Calculated properties

When a Cs$_3$AuGe$_4$(100) slab (Pmmn) (14.2 Å thin film) is calculated with SevenNet-0 (machine-learned potential), the surface energy is 0.10 J/m2.
We ran LDA on a ScRhPtSn(100) slab (I$\bar{4}$m2) (6.3 Å thin film) (remark: doubtful: it includes the strain energy of another functional's geometry) and found that its surface energy is 1.73 J/m2.
We ran rev-vdW-DF2 on the (010) surface of Ta3W2C5 (Immm) (8.8 Å film) (remark: doubtful: it includes the strain energy of another functional's geometry) and found that its surface energy is 1.79 J/m2.
When a Nb$_2$W$_8$Mo(001) slab (C2/m) (6.8 Å thin film) is calculated with PBEsol, the surface energy is 3.83 J/m2.
When a CaPd$_2$Au$_4$(101) slab (I4/mmm) (8.4 Å thin film) is calculated with r2SCAN+SOC (remark: doubtful: it includes the strain energy of another functional's geometry), the surface energy is 1.22 J/m2.
We ran vdW-DF-cx on a WNi$_3$Zn$_2$(110) slab (P4/mmm) (5.6 Å thin film) (remark: doubtful: it includes the strain energy of another functional's geometry) and found that its surface energy is 2.53 J/m2.
We ran MACE-MPA-0 (machine-learned potential) on a SrAuAs(100) slab (I4$_1$md) (8.8 Å thin film) and found that its surface energy is 0.77 J/m2.
We ran PBEsol on the (11-20) surface of Co3Zn (P-6m2) (5.0 Å film) and found that its surface energy is 2.41 J/m2.
When a tetragonal YC$_2$(001) slab (12.3 Å thin film) is calculated with PBEsol, the surface energy is 1.17 J/m2.
When a PtBiSe(001) slab (P2$_1$3) (6.4 Å thin film) is calculated with r2SCAN+SOC (remark: doubtful: it includes the strain energy of another functional's geometry), the surface energy is 0.49 J/m2.
When a Cs$_2$IrClBr$_5$(100) slab (I4mm) (14.7 Å thin film) is calculated with BEEF-vdW (remark: doubtful: it includes the strain energy of another functional's geometry), the surface energy is 0.17 J/m2.
When a V$_2$SiN$_2$S$_2$(11$\bar{2}$0) slab (P$\bar{6}$m2) (7.5 Å thin film) is calculated with PBEsol, the surface energy is 1.76 J/m2.